LiScSe2 in Imma
functional: GGA-PBEsol
directionally averaged hole effective mass (harmonic mean): 0.352 m0

Ga2BP3 in Imm2, orthorhombic, 5 GPa
functional: PBE+D4
directionally averaged hole effective mass (harmonic mean): 0.246 m0

SrSnO3 in Imma
functional: AM05
remark: doubtful
directionally averaged hole effective mass (harmonic mean): 1.849 m0

Cu2InGaO4 in P-3m1, +1% uniaxial strain along [0001]
functional: GGA-PBEsol
remark: doubtful
directionally averaged hole effective mass (harmonic mean): 3.016 m0

ordered Na0.25Rb0.75H in Pmmm, orthorhombic, uniaxial strain ε = +1% along [010]
functional: DFT-LDA
directionally averaged hole effective mass (harmonic mean): 0.659 m0
strain-induced change in total energy: 0.211 meV atom⁻¹
uniaxial normal stress (compression negative): 0.354 GPa

MgZn2Se3 in Imm2, orthorhombic
functional: WC
directionally averaged hole effective mass (harmonic mean): 0.310 m0

Li2Sr6SbAsO12 in R-3, rhombohedral, (11-20) plane strained biaxially by +1.6%, remaining dimensions unchanged
functional: r2SCAN+SOC
remark: doubtful
directionally averaged hole effective mass (harmonic mean): 2.231 m0

spinel MnRh2O4, +4.5% [001]/[110] shear strain
functional: GGA-PBE
remark: doubtful
directionally averaged hole effective mass (harmonic mean): 2.224 m0